First-principles data

Task: estimate the DFT (PBEsol) result for Ba₂AuAg₃Sn₄ [No. 115].
Answer: density of states within about 0.4 eV of the Fermi energy 0.473 states/eV per atom

Q: What does r2SCAN+rVV10 give for Sb substituting for Sn in Fe3SnC [Pm-3m] (1 in 8)?
A: The density of states within about 0.4 eV of the Fermi energy is 0.762 states/eV per atom.

Task: estimate the OFR2 result for Au(Co) (site 5 of 5) in Ru₂Co₅Cu₅ [No. 156] (doped with 20% gold).
Answer: density of states within about 0.4 eV of the Fermi energy 0.828 states/eV per atom, electron spin polarization in an energy window around EF -20.59 %, total spin magnetic moment of the cell 6.74 Bohr magnetons and maximum spin magnetic moment on a single atom 1.763 Bohr magnetons

Task: estimate the r2SCAN meta-GGA result for CaFeRuSiP [No. 44].
Answer: density of states within about 0.4 eV of the Fermi energy 0.598 states/eV per atom and excess enthalpy over a mechanical mixture of I4mm CaFe₂SiP and I4mm CaRu₂SiP 29.57 meV atom⁻¹

Task: estimate the DFT-LDA result for Ag(Rh) in Sc₄RhNi₂Zn [No. 166] (1 out of 4).
Answer: density of states within about 0.4 eV of the Fermi energy 0.739 states/eV per atom

Q: What does TM give for Ca(Mg) in Mg₃Ir₂CuIn₃ [No. 189] (1 out of 9)?
A: The density of states within about 0.4 eV of the Fermi energy is 0.421 states/eV per atom.

Task: estimate the HSE06 hybrid DFT result for Cd substituting for Ga in Au2GaSn2 [Cmc21] (1 in 6).
Answer: density of states within about 0.4 eV of the Fermi energy 0.270 states/eV per atom

Q: What does r2SCAN meta-GGA give for CoNi₂Zn [No. 139]?
A: The density of states within about 0.4 eV of the Fermi energy is 0.738 states/eV per atom, the electron spin polarization in an energy window around EF is -61.49 % and the maximum spin magnetic moment on a single atom is 1.935 Bohr magnetons.

Task: estimate the rev-vdW-DF2 result for Co substituting for Fe (site 1 of 2) in dhcp FeH [P63/mmc] (25% Co).
Answer: density of states within about 0.4 eV of the Fermi energy 0.559 states/eV per atom, electron spin polarization in an energy window around EF -42.44 %, total spin magnetic moment of the cell 7.493 Bohr magnetons and maximum spin magnetic moment on a single atom 2.268 Bohr magnetons

Task: estimate the GFN1-xTB (tight binding) result for γ-Ti₃O₅ [No. 15].
Answer: density of states within about 0.4 eV of the Fermi energy 1.377 states/eV per atom

Q: What does DFT (PBEsol) give for a neutral As vacancy in ScNi4As2 [P42/mnm] (28-atom cell)?
A: The density of states within about 0.4 eV of the Fermi energy is 0.798 states/eV per atom.

Q: What does r2SCAN+SOC give for neutral Zr(Hf) in Hf₃ZrN [No. 221] (supercell size: 35 atoms)?
A: The density of states within about 0.4 eV of the Fermi energy is 0.790 states/eV per atom.